Mn3O4 (I41/amd) (gap: HSE06, wavelength: 193, thickness: 500) was studied in r²SCAN+U, where its calculated E_P at the smallest direct gap equals 0.16 eV.
Within r²SCAN+rVV10, SnTl2TeSe4 (I4/mcm) is found to have a calculated E_P at the smallest direct gap of 0.37 eV.
thortveitite (Sc2Si2O7) (C2/m) (gap: HSE06, wavelength: 589, thickness: 500) was studied in r2SCAN meta-GGA, where its calculated E_P at the smallest direct gap equals 0.14 eV.
calcite-type InBO3 (gap: HSE06, wavelength: 589, thickness: 500) was studied in r2SCAN meta-GGA, where its calculated E_P at the smallest direct gap equals 2.41 eV.
GaAl2Sb3 (Cc) (gap: HSE06, wavelength: 1550, thickness: 500) was studied in r2SCAN meta-GGA, where its calculated E_P at the smallest direct gap equals 0.00 eV.
Within r2SCAN meta-GGA, SnSrGeO5 (C2/c) is found to have a calculated E_P at the smallest direct gap of 0.00 eV.
WBi2O6 (Aea2) was studied in r2SCAN meta-GGA, where its calculated E_P at the smallest direct gap equals 0.01 eV.
8H-SiC (P63mc) was studied in r²SCAN+rVV10, where its calculated E_P at the smallest direct gap equals 0.00 eV.
IrAgK2Cl6 (P-3m1) was studied in r²SCAN+rVV10, where its calculated E_P at the smallest direct gap equals 0.00 eV.
Within r²SCAN+rVV10, TeSe5 (C2) is found to have a calculated E_P at the smallest direct gap of 1.53 eV and a calculated blueshift of the optical absorption onset from the electronic band gap of 0.13 eV.